| Crystal | Symmetry | Method | Result |
|---|---|---|---|
| Bi1 Ga1 Ni2 Ti2 | I-42d | r²SCAN | convex hull distance ΔE<sub>hull</sub> 0.0 meV atom⁻¹; E<sub>coh</sub> 4.43 eV atom⁻¹; D<sub>calc</sub> 8.15 g/cm^3; formation enthalpy with spin-orbit coupling -0.443 eV atom⁻¹ |
| C<sub>14</sub>H<sub>11</sub>N<sub>3</sub>O<sub>5</sub> | P-1 | r2SCAN+rVV10 | conduction-band effective mass 8.60 m_0 |